Calculated properties

[PET-OMat-S (machine-learned potential)] Sn3PbS8 (R-3): bulk modulus = 39 GPa
[DFT-HSE06] ordered In₀.₅Al₀.₅P₀.₇₅As₀.₂₅ (R3m, rhombohedral), +2% axial strain in the [0001] direction: theoretical lowest direct bandgap = 1.558 eV
[DFT-HSE06] stannite Cu2MnSnSe4 (I-42m): net spin moment = 0.62 μB per atom
[PBEsol+D3(BJ)] Ba4Sr2Te3S3 (Cm) (remark: doubtful: it includes the strain energy of another functional's geometry): mixing enthalpy with respect to P3̄m1 Ba₂SrS₃ and P3̄m1 Ba₂SrTe₃ = 57.67 meV per atom
[PBEsol+DMFT] Ni₂Pt₇ (P3̄1m, trigonal): largest paramagnetic-state d-shell local moment at long times = 0.554 μB, largest instantaneous d-shell magnetic moment = 1.061 μB, quasiparticle mass enhancement factor m*/mb = 1.576
[DFT-HSE06] HgBeZn2S2Se2 (P2): crystal density = 5.494 g/cc, average distance from each atom to its closest neighbor = 2.288 Å, length of lattice vector a = 5.481 Å, b = 5.568 Å, c-axis length = 5.571 Å, β (conventional cell) = 90.64 degrees
[DFT-HSE06] HfCaSe₃ (P1̄, triclinic) (remark: without LO-TO splitting): highest Γ-point phonon frequency = 225 1/cm
[OFR2] WSbO4 (Pnc2): D(E) averaged from about 0.4 eV below to about 0.4 eV above EF = 0.297 states/eV per atom
[DFT-PBEsol] Mn₃VNb₂ (P4/mmm, tetragonal), biaxial ε∥ = +3%, (110) plane (remark: without LO-TO splitting): highest Γ-point phonon frequency = 316 1/cm
[r2SCAN+D3(BJ)] BF2 (P21/c): lowest zone-center optical phonon frequency (negative if imaginary) = 45.77 1/cm
[PET-OMAD-S (machine-learned potential)] MgCaSi (F4̄3m, cubic): formation energy from the elements = -0.37 eV/atom
[r2SCAN+SOC] RuZr₄ (I4/m, tetragonal) (remark: doubtful: it includes the strain energy of another functional's geometry): formation energy from the elements = -0.28 eV/atom
[DFT-HSE06] Ru₃TaSi₂ (P4/mmm, tetragonal): theoretical energy band gap = 0.00 eV
[TM] CuAg₂AsTe₄ (I4̄, tetragonal), biaxial ε∥ = +2%, (110) plane: D(E) averaged from about 0.2 eV below to about 0.2 eV above EF = 0.295 states/eV per atom
[DD-r2SCANH] Bi2Sb2SSeTe4 (Cm), +2% uniaxial strain along [001], other dimensions held: theoretical lowest direct bandgap = 0.690 eV
[PET-OMat-S (machine-learned potential)] Ce₂N₂Te (P3̄m1, trigonal): arithmetic mean of the Voigt and Reuss shear moduli = 46.03 GPa, Young's modulus E in the Hill approximation = 117.9 GPa, C11 = 147.9 GPa, C12 = 69.19 GPa, C13 = 57.77 GPa, C33 = 142.6 GPa
[DFT-r2SCAN] Bi₂Ca₂Ba (P3̄m1, trigonal): mh* (harmonic average over directions) = 0.416 m₀, arithmetic mean of the Voigt and Reuss shear moduli = 17.20 GPa, Young's modulus E in the Hill approximation = 43.07 GPa, C11 = 51.91 GPa, C12 = 22.20 GPa, C13 = 18.87 GPa
[DFT-r2SCAN] RuHf₂N (Immm, orthorhombic): transverse elastic wave velocity in the polycrystal = 2.561 km/s, Debye temperature from elastic wave velocities = 340.5 K
[DD-r2SCANH] Cs2InCl5 (I4mm): theoretical lowest direct bandgap = 7.166 eV
[DFT-r2SCAN] SnZnAgNaS₄ (I4̄, tetragonal) (remark: doubtful): mh* (harmonic average over directions) = 0.623 m₀
[DFT-r2SCAN] ordered Ge₀.₅Si₀.₅O₂ (Cmmm, orthorhombic): theoretical energy band gap = 4.06 eV
[revM11] NbRhGe (F-43m), +1% uniaxial strain along [110]: theoretical lowest direct bandgap = 6.298 eV
[DFT-PBEsol] TiWTaC₃ (R3, rhombohedral) (remark: without LO-TO splitting): highest Γ-point phonon frequency = 573 1/cm
[optB86b-vdW] ordered Ga₀.₅Al₀.₅BN₂ (Amm2, orthorhombic), biaxial ε∥ = -0.75%, (001) plane: strain energy per atom = 1.514 meV per atom, average in-plane stress (tensile positive) = -3.620 GPa
[DFT-HSE06] AlLi₂F₆ (P3̄m1, trigonal): volume per atom = 18.7 Å³ per atom
[DD-r2SCANH] Be₂CdS₂Se (Imm2, orthorhombic), +0.8% axial strain in the [100] direction: theoretical lowest direct bandgap = 3.286 eV
[DFT-HSE06] MgCN₂ (R3̄m, rhombohedral), biaxial ε∥ = -0.5%, (112̄0) plane: theoretical energy band gap = 5.15 eV
[r2SCAN+D4] ZnCdO2 (P4/mmm), +1.2% uniaxial strain along [001]: D(E) averaged from about 0.2 eV below to about 0.2 eV above EF = 0.048 states/eV per atom, strain energy per atom = 0.704 meV per atom, σ_uniaxial (tensile > 0) = 1.722 GPa
[DFT-PBEsol] ordered CuGa₀.₅Al₀.₅O₂ (P6̄m2, hexagonal): lowest zone-center optical phonon frequency (negative if imaginary) = 35.56 1/cm, ε∞ (isotropic average) = 5.883, mean phonon thermal conductivity κph at a temperature of 300 K = 29.43 W m-1 K-1, lattice thermal conductivity parallel to c (300 K) = 35.81 W m-1 K-1, Tr(κL)/3 at room temperature with zero isotopic mass variance = 29.87 W m-1 K-1, static refractive index n(0) averaged over directions = 2.425
[DFT-HSE06] AuInSe2 (R-3m): volume per atom = 27.7 Å³ per atom
[DFT-PBEsol] ordered ZnS₀.₂₅Se₀.₇₅ (I4̄2m, tetragonal), +2% axial strain in the [001] direction: volume per atom = 21.6 Å³ per atom
[r2SCAN+rVV10] rock-salt TiC (Fm-3m), -1.5% uniaxial strain along [001]: D(E) averaged from about 0.2 eV below to about 0.2 eV above EF = 0.127 states/eV per atom, polarization-averaged intraband plasma energy = 3.806 eV, ωp (basal plane) = 3.835 eV, Drude ħω_p (c-axis component) = 3.748 eV, direction-averaged ρλ = 23.58 10⁻¹⁶ Ω m², ab-plane ρ × λ = 23.23 10⁻¹⁶ Ω m²